Calculated properties

With AM05, we obtain for Rh3PtB4 (space group C222) (remark: doubtful: it includes the strain energy of another functional's geometry) an energy of mixing from PtB and RhB in the I4/mmm structure of 41.37 meV/atom.

Calculations on PtRhB2 (space group F222) with MS-B86bl (remark: doubtful: the cell and its end members may not have kept one structure) yield an energy of mixing from PtB and RhB in the I4/mmm structure of 1.642 meV/atom.